Simulation summary

Y2CrAgC [P4/mmm], Lu substituting for Y, 1 in 12; SevenNet-l3i5 (machine-learned potential); substitution energy -0.08 eV
Y2SrO4 [Cmcm, #63], Sr-site Ba, 1/4 substitution; DFT-r2SCAN; substitution energy 0.48 eV
Heusler Co2MnGe, Co-site Li, 1/16 substitution; MACE-MPA-0 (machine-learned potential); substitution energy 0.27 eV
Al8NbHf3 [Cm, #8], Al-site Zn (site 2 of 4), 1/24 substitution; DFT-PBEsol; substitution energy -0.25 eV
monoclinic As2Se3 [P21/c], Bi substituting for Se (site 2 of 3), 1 in 24; rVV10; substitution energy 1.09 eV
thortveitite (Sc2Si2O7) [C2/m, #12], Si-site Pb, 1/6 substitution; DFT-HSE06; substitution energy 7.86 eV
Cu5Mg [F-43m, #216], Mg-site Zn, 1/4 substitution; DFT-r2SCAN; substitution energy 0.64 eV
AlMoV2 [P42/mmc, #131], Mo-site Re, 1/8 substitution; BEEF-vdW (remark: doubtful: it includes the strain energy of another functional's geometry); substitution energy -0.54 eV
Sn2NbZrS8 [Pm, #6], Sn-site Al (site 2 of 2), 1/8 substitution; r2SCAN+D3(BJ) (remark: doubtful); substitution energy -1.52 eV
CdCu2GeS2Te2 [Fmm2, #42], S-site O, 1/8 substitution; r2SCAN+rVV10 (remark: doubtful: it includes the strain energy of another functional's geometry); substitution energy -0.43 eV
SnSb2Te4 [R-3m], Pt substituting for Sn, 1 in 4; r2SCAN+rVV10; substitution energy 1.13 eV
PdTe2 [Pa-3, #205], Te-site Bi, 1/16 substitution; SCAN (remark: doubtful: it includes the strain energy of another functional's geometry); substitution energy 0.14 eV
Al4N3P [Pm, #6], N-site C (site 2 of 3), 1/12 substitution; DFT-r2SCAN; substitution energy 3.08 eV
NiIn6 [P4/mmm], Al substituting for In (site 3 of 3), 1 in 24; r2SCAN+SOC (remark: doubtful: it includes the strain energy of another functional's geometry); substitution energy 0.02 eV
Ga7InTeSe7 [P3m1, #156], Se-site Sb (site 3 of 7), 1/21 substitution; N12 (remark: doubtful: it includes the strain energy of another functional's geometry); substitution energy 1.79 eV
Cu4Hf3Si4 [C2/m, #12], Si-site Ga (3-fold site), 1/12 substitution; PET-OMAD-S (machine-learned potential); substitution energy 0.48 eV
A15 PtTi3, Ti-site Zn, 1/24 substitution; DFT-HSE06; substitution energy 0.40 eV
MoW3Se8 [P-6m2, #187], Se-site S (site 4 of 4), 1/24 substitution; r2SCAN+D3(BJ); substitution energy -0.53 eV
In3Ag2Au3 [P63/mcm, #193], Ag-site Cd, 1/8 substitution; DFT (LDA) (remark: doubtful: it includes the strain energy of another functional's geometry); substitution energy -0.12 eV
ZrNbSnS6 [P3m1], As substituting for S (site 5 of 6), 1 in 24; PET-OMAD-S (machine-learned potential) (remark: doubtful: it includes the strain energy of another functional's geometry); substitution energy 1.82 eV
A15 AuTa3, Au-site Be, 1/8 substitution; r2SCAN+SOC; substitution energy 0.37 eV
theta-MnN [I4/mmm], Mg substituting for Mn, 1 in 16; r2SCAN+rVV10; substitution energy -0.90 eV
Ag3AsS4 [Pmn21, #31], As-site Zn, 1/4 substitution; r2SCAN+D3(BJ); substitution energy 0.95 eV
Si8C7Ge [F-43m], P substituting for C (site 2 of 2), 1 in 28; DFT-r2SCAN (remark: doubtful); substitution energy 0.83 eV
LaAu3As2 [P-1], Lu substituting for La, 1 in 4; PET-OMat-S (machine-learned potential); substitution energy 1.14 eV
Au [Im-3m], Nb substituting for Au, 1 in 32; r2SCAN+D3(BJ)-ATM; substitution energy 0.17 eV
GaInSSe [C2/m, #12], Ga-site Ge, 1/6 substitution; DFT (LDA) (remark: doubtful: it includes the strain energy of another functional's geometry); substitution energy 1.21 eV
SnTi3 [Pm-3m, #221], Sn-site Na, 1/8 substitution; r2SCAN+SOC; substitution energy 3.88 eV
Ni2CaO5 [Pmmn, #59], Ni-site Cu, 1/8 substitution; DFT-r2SCAN; substitution energy 1.09 eV
Ga8P3As2Sb3 [P3m1, #156], Ga-site Sn (next to 1 P and 3 Sb), 1/24 substitution; SevenNet-l3i5 (machine-learned potential); substitution energy 0.68 eV
Hf2SnS3Se3 [P3m1], Al substituting for Sn, 1 in 4; r2SCAN+rVV10; substitution energy -0.58 eV
GaV2C MAX phase, Ga-site Ag, 1/8 substitution; MACE-MPA-0 (machine-learned potential); substitution energy 1.39 eV